Simulation summary

ordered AlSe0.5S0.5 (Pmn2_1) by DFT (PBEsol) -> average electron effective mass 1.02 m_0
ZrAuGa (F-43m) by WC -> average electron effective mass 0.34 m_0
Sr2SbSnP (P2_1/m) by rev-vdW-DF2 -> average electron effective mass 0.18 m_0
BeSiSb2 (I-42d) by GLLB-SC -> average electron effective mass 0.32 m_0